Computed values

Compound & Space group & Theory & Formation energy [eV per atom] \\
\hline
sodium copper chromium sulfide NaCuCr2S4 & Ima2, No. 46 & r2SCAN & -0.97 \\